Formula  Space group  Case  Functional  Result
Cu$_{23}$Al$_{8}$Cl  P4/mmm  spin polarization neglected  DFT (r2SCAN)  ρ 7.18 g/cm^3; cohesive energy 3.85 eV/atom; total density of states (TDOS) at E$_{F}$ 0.251 per eV per atom
Zr$_{2}$Rh  I4/mmm  -  DFT (r2SCAN)  bulk modulus B 141 GPa
Hg$_{2}$TeSe  R3m  -  r2SCAN+rVV10  bulk modulus B 47 GPa
Pt$_{15}$Sc$_{16}$WO$_{56}$  R-3m  -  DFT (r2SCAN)  ΔH$_{f}$ -2.19 eV/atom